Simulation summary

orthorhombic O4 Sn1 Ti1 (space group Cmmm, #65) by DFT-PBEsol -> Γ-point frequency of the computational cell's topmost phonon branch 761.0 cm⁻¹
TiCoNi (space group Imma) by PET-OMat-S (machine-learned potential) -> Γ-point frequency of the computational cell's topmost phonon branch 395.9 cm⁻¹
orthorhombic Cs1 K1 Se4 Ta1 Tl1 (space group I222, #23) by DFT-HSE06 -> Γ-point frequency of the computational cell's topmost phonon branch 274.8 cm⁻¹, enthalpy of mixing ΔH_mix from the I-42m end members K2TlTaSe4 and Cs2TlTaSe4 2.403 meV atom⁻¹
tetragonal Au2 Cd1 S4 Si1 (space group I-42m, #121) by DFT-PBEsol -> Γ-point frequency of the computational cell's topmost phonon branch 471.9 cm⁻¹
orthorhombic Al3 Ir2 Rh1 Ru3 Ti3 (space group Imm2, #44) by DFT-r2SCAN -> Γ-point frequency of the computational cell's topmost phonon branch 373.7 cm⁻¹, enthalpy of mixing ΔH_mix from the F-43m end members TiRuRhAl and TiRuIrAl 0.509 meV atom⁻¹
monoclinic Ge1 Pt3 Si2 Ti2 Zr1 (space group Cm, #8) by PET-OMat-S (machine-learned potential) -> Γ-point frequency of the computational cell's topmost phonon branch 338.3 cm⁻¹, enthalpy of mixing ΔH_mix from the Imm2 end members Ti3Pt3GeSi2 and Zr3Pt3GeSi2 10.32 meV atom⁻¹
cubic ordered Mg0.75Cd1.25C (space group P-43m, #215) by HISS -> Γ-point frequency of the computational cell's topmost phonon branch 513.6 cm⁻¹
rhombohedral Ge2 Ni2 Ti1 Zr1 (space group R3m, #160) by DFT-HSE06 -> Γ-point frequency of the computational cell's topmost phonon branch 296.2 cm⁻¹
monoclinic Ga1 In1 Se1 Y2 (space group Cm, #8) by PET-OMAD-S (machine-learned potential) -> Γ-point frequency of the computational cell's topmost phonon branch 239.2 cm⁻¹, enthalpy of mixing ΔH_mix from the R-3m end members Y2Ga2Se and Y2In2Se 14.01 meV atom⁻¹
monoclinic Hf3 Lu1 Pd4 (space group Cm, #8) by MACE-MPA-0 (machine-learned potential) -> Γ-point frequency of the computational cell's topmost phonon branch 158.2 cm⁻¹, enthalpy of mixing ΔH_mix from the Cmcm end members LuPd and HfPd 28.13 meV atom⁻¹
CsK2YNb2O8 (space group P-3m1) by DFT-r2SCAN -> Γ-point frequency of the computational cell's topmost phonon branch 889.6 cm⁻¹
monoclinic Ca2 Li1 Na1 P1 Sb1 (space group Pm, #6) by DFT-r2SCAN -> Γ-point frequency of the computational cell's topmost phonon branch 340.4 cm⁻¹
Pb2SeS3 (space group Fmm2) by DFT-PBEsol -> Γ-point frequency of the computational cell's topmost phonon branch 465.4 cm⁻¹
monoclinic Pb2 S1 Se1 Sn2 Te2 (space group Cm, #8) by DFT-r2SCAN -> Γ-point frequency of the computational cell's topmost phonon branch 201.8 cm⁻¹, enthalpy of mixing ΔH_mix from the Cm end members Pb2Sn2S3Se and Pb2Sn2Te3Se 14.62 meV atom⁻¹
CdCN2 (space group R-3m) by DFT-PBEsol -> Γ-point frequency of the computational cell's topmost phonon branch 2042 cm⁻¹
rhombohedral iron(III) fluoride (space group R-3c, #167) by DFT-r2SCAN (remark: not the ground state) -> Γ-point frequency of the computational cell's topmost phonon branch 632.3 cm⁻¹, largest local spin magnetic moment μ_spin 4.220 μ_B [measured: ordered moment = 4.45 μB (rhombohedral, for Fe, neutron diffraction)]